Simulation summary

With DFT (PBEsol), we obtain for AuSbS (Pmn21) an energy of formation of -0.1 eV/atom. Calculations on AgCuIn2S4 (I-4) with r2SCAN+rVV10+SOC yield an energy of formation of -0.6 eV/atom. Calculations on ordered Ga0.75Al0.25As0.25P0.75 (Pmm2) with rSCAN (remark: doubtful: it includes the strain energy of another functional's geometry) yield an energy of formation of -0.6 eV/atom. Calculations on YHfAu4 (P4/mmm) with PET-OMAD-S (machine-learned potential) yield an energy of formation of -0.7 eV/atom.